DFT results

Compound & Case & Functional & d(N_ads–Mo_surf), shortest [Å] & r_max(N–H), adsorbate-internal bonds [Å] \\
\hline
NH3 adsorbed on Mo(321) precovered with 3.6 N(CH3)2 per nm² & 1.11 nm² cell & rev-vdW-DF2 & 2.31 & 1.03 \\